crystal	space group	system	functional	remark	result
molybdenum(IV) telluride	-	freestanding sheet, bilayer, 180° twist, Te on top of Te	PBE+D3(BJ)	-	interlayer binding energy of the bilayer 0.357 J m-2
Cd3STe2	Imm2	-	RPBE	-	theoretical band gap 0.88 eV
indium(II) sulfide	-	freestanding sheet, bilayer, 180° twist, S on top of S	revPBE+D3(BJ)	-	valence band maximum below the vacuum level 6.12 eV
WSeTe	-	freestanding sheet, parallel-stacked bilayer, Te on top of Se	HSE06@PBE	doubtful	valence band maximum below the vacuum level 5.44 eV
PbSb2Te4	-	freestanding sheet, parallel-stacked bilayer, Te on top of Sb	GLLB-SC	-	theoretical band gap 0.90 eV
ZrTiCl2F2	P-6m2	1/1 superlattice	DFT-LDA	-	density of states within about 0.4 eV of the Fermi energy 0.810 states/eV per atom; near-EF spin polarization 26.26 %; highest spin moment of any atom 0.695 Bohr magnetons
Sn2Si2CGe3	Pmm2	-	r2SCAN meta-GGA	-	density of states within about 0.4 eV of the Fermi energy 0.088 states/eV per atom
InGaSSe	-	freestanding sheet	r2SCAN+D3(BJ)	-	lattice parameter a 3.803 angstrom; nearest-neighbor distance averaged over all atoms 2.491 angstrom; distance between the outermost atomic planes 4.969 angstrom